| crystal | space group | case | theory | result |
|---|---|---|---|---|
| alpha-aluminum(III) oxide | - | As_O center, charge 0, spin 1/2, about C2 symmetry, nucleus: Al with 6 O at 1.86 to 1.97 Å, 4.72 Å from the atom with the most spin, mean of 2 alike | hybrid DFT (HSE06) | aluminum-27 nuclear quadrupole coupling eQV_zz/h 1.91 MHz; electric field gradient asymmetry parameter 0.20; N↑ − N↓ in the atom's Voronoi cell 0.006 electrons; N_s↑ − N_s↓ in the atom's PAW sphere 0.001 electrons; atomic p spin population ρ_p (PAW sphere) 0.003 electrons; integrated d spin density inside the atomic PAW sphere 0.001 electrons |
| wurtzite AlN | P63mc | vacancy of Al, charge 0, spin 3/2, about C3v symmetry, nucleus: Al with 4 N at 1.86 to 1.89 Å, 1.86 Å from the atom with the most spin, mean of 6 alike | r2SCAN on HSE06 geometries | aluminum-27 nuclear quadrupole coupling eQV_zz/h -2.71 MHz; N↑ − N↓ in the atom's Voronoi cell -0.002 electrons |